[LDA] CdAg₂Sc (Fm-3m, No. 225): D(E) averaged from about 0.2 eV below to about 0.2 eV above EF = 0.682 states/eV per atom, ⟨vF⟩ = 4.957 10⁵ m/s